Si0.5Ge0.5(100)-(2×1), with one H on each dimer atom, then modified (added HF: 4.9 per nm²), recoil ejection of H from the surface, kick along the outward normal to the H atom, which has 1 H-Ge bond to the surface and lies 0.91 Å below the highest atom, 1.22 nm² cell at 0 K / DFT (r2SCAN) / hydrogen–germanium bond length to the surface before the kick 1.53 Å / atoms-in-molecules (AIM) charge on the kicked H before the impulse -0.26 e